Crystal; Theory; Remark; Reaction enthalpy at 298 K [kJ/mol]
gas-phase ligand-exchange reaction ZrCl4 + GeH4 → ZrHCl3 + GeH3Cl; PBE0-D3(BJ)//ωB97X-D3(BJ); not checked against measurements; 134.8